PBEsol+D3(BJ) predicts that CB4Cl6O (space group R3m) (sheared by +1.5% between the [11-20] and [0001] axes) has a theoretical lowest direct bandgap of 4.080 eV.

r2SCAN meta-GGA gives Sc3Pt4Zn2 (space group C2/m) an average distance from the Pt site to its first coordination shell of 2.937 Å.

r2SCAN meta-GGA gives VTi2Si3C6 (space group P3m1) (+1% uniaxial strain along [11-20]) a theoretical E_gap of 0.0 eV.

HSE06 hybrid DFT gives CuCd2AlTe4 (space group I-42m) a theoretical lowest direct bandgap of 1.827 eV, a Voigt–Reuss–Hill shear modulus of 18.83 GPa, an E_Hill of 49.46 GPa, an elastic modulus C11 of 60.33 GPa, an elastic modulus C12 of 35.84 GPa and an elastic modulus C13 of 36.33 GPa.

r2SCAN meta-GGA predicts that CsRb3Pt2Sb4 (space group Amm2) has a lattice constant a of 6.831 Å, a lattice constant b of 7.458 Å, a c of 14.56 Å, a calculated density of 5.669 g cm⁻³ and a mean distance to the closest neighbouring atom of 3.028 Å.

rSCAN predicts that pyrochlore scandium pyrosilicate has an E_form of -3.4 eV per atom.

r2SCAN meta-GGA predicts that Sc3Ag2In (space group P4/mmm) (in the Sc3Zn2In lattice) has a theoretical E_gap of 0.0 eV.

DD-RSH-CAM gives GeBr2 (space group P-3m1) a theoretical E_gap of 3.3 eV.